DFT results

r2SCAN+rVV10 run on amorphous GeSe, reaction Ge-Ge + CH3OH → Ge-OCH3 + H-Ge of one molecule with one Ge-Ge bond, at one 2.47 Å bond picked as typical, with the attacked Ge bonded to 2 Se and 2 Ge, and the leaving Ge to 2 Se and 2 Ge at angles of 91°, 102° and 151° to the bond, with the molecule beside it, before it reacts (remark: a learned potential made the glass) finished: partial charge of the attacked germanium from Bader analysis = 0.53 e, Bader charge on the leaving Ge atom = 0.52 e, AIM charge on the oxygen atom from the reactant molecule = -1.22 e, AIM charge on the hydrogen atom being transferred = 0.61 e
r2SCAN+rVV10 run on amorphous GeS2, reaction Ge-S + HBr → Ge-Br + H-S of one molecule with one Ge-S bond, at one 2.21 Å bond picked as typical, with the attacked Ge bonded to 4 S, and the leaving S to 2 Ge at an angle of 98° to the bond, with the molecule beside it, before it reacts (remark: a learned potential made the glass) finished: partial charge of the attacked germanium from Bader analysis = 1.34 e, Bader charge on the leaving S atom = -0.69 e, AIM charge on the bromine atom from the reactant molecule = -0.24 e, AIM charge on the hydrogen atom being transferred = 0.20 e